Computed values

tetragonal ordered Mg0.5Hg0.5Te(110) (I-42d, #122), 9.1-Å-thick slab; DFT-HSE06; electron affinity 3.66 eV
stannite Cu2HgGeTe4(100) (I-42m, #121), 15.3-Å-thick slab; DFT-HSE06; electron affinity 4.61 eV
orthorhombic In3PAs2(100) (Imm2, #44), 8.5-Å-thick slab; DFT-PBEsol; electron affinity 4.04 eV
monoclinic PbSnSTe(010) (Cm, #8), 8.6-Å-thick slab; DFT-r2SCAN; electron affinity 3.61 eV
orthorhombic InGaNAs(110) (Pmc21, #26), 13.2-Å-thick slab; DFT-r2SCAN; electron affinity 4.61 eV
BaBi2O6 (Fddd), (010) surface, 6.1 Å film; r2SCAN+rVV10; electron affinity 4.83 eV
rhombohedral FrNbF6(11-20) (R-3, #148), 4.1-Å-thick slab; TM; electron affinity 3.60 eV
orthorhombic In4HgSe3(010) (Pmn21, #31), 8.0-Å-thick slab; DFT-r2SCAN; electron affinity 3.65 eV
ordered MoTe1.5Se0.5, two-dimensional (2D) nanosheet; DFT (LDA) (remark: doubtful); electron affinity 3.92 eV
tetragonal B5N4P(100) (I-4, #82), 12.1-Å-thick slab; DFT-PBEsol; electron affinity 4.63 eV
InSiTe3, neutral Te vacancy in a sheet, 30-atom cell; DFT-HSE06 (remark: doubtful); electron affinity 4.10 eV
In5AsSb4 (I-4), (100) surface, 20.3 Å film; DFT-HSE06; electron affinity 3.55 eV
tetragonal RbLiZnO2(100) (I-4m2, #119), 7.0-Å-thick slab; DFT-HSE06; electron affinity 2.02 eV
rhombohedral sodium azide(11-20), 10.9-Å-thick slab; r2SCAN+rVV10; electron affinity 1.01 eV
Li2TeI6, Sb substituting for Te (SbTe) in a sheet, site fraction 1/7; DFT-r2SCAN; electron affinity 6.02 eV
monoclinic AsP5 (Cm, #8), two-dimensional (2D) nanosheet, 3-layer; sX-LDA (remark: doubtful); electron affinity 4.46 eV